Task: estimate the r2SCAN+rVV10 result for the band of the symmetric N-H stretch of weakly hydrogen-bonded NH2 bonded to Si (the lower in wavenumber of 2 such; one mode per cell) at the reacting site before the step N-H* + Hf(NEtMe)4 → N-Hf(NEtMe)3* + HNEtMe on α-cristobalite SiO2(101) with 4.9 NH2 per nm² (1.6 nm² cell) (remark: not checked against measurements; one of several forms of this termination).
Answer: IR intensity per cell with the field normal to the surface 4.6 km/mol

Q: What does PBEsol give for the band of the antisymmetric deformation of SnH3 bonded to Si (2 modes per cell) at the reacting site after the step SnH4(g) → SnH3* + H* (at the two atoms of one dimer (bare Si and bare Si)) on silicon (001) (clean, 2x1 reconstruction) (2.4 nm² cell) (remark: not checked against measurements; the product may have lower forms)?
A: The IR intensity per cell with the field normal to the surface is 7.8 km/mol.